Simulation summary

crystal & symmetry & method & remark & alloy formation enthalpy from the C2/m parent compounds GaAl$_3$N$_4$ and GaSc$_3$N$_4$ [meV atom⁻¹] \\
\hline
GaScAl2N4 & Cm & rVV10 & doubtful: it includes the strain energy of another functional's geometry & 45.68 \\